DFT results

* interstitial Si in the Rh(110) subsurface, 1.6 Si atoms/nm², most stable site 2.15 to 4.3 Å deep: BEEF-vdW on rescaled rev-vdW-DF2 geometries (remark: the same calculation in rev-vdW-DF2 missed its lab check on pure metals; metastable, as a structure with a displaced host atom lies over 1 eV lower) absorption energy (Si taken from solid Si, negative if exothermic) 1.43 eV, ΔE relative to on-surface Si 3.18 eV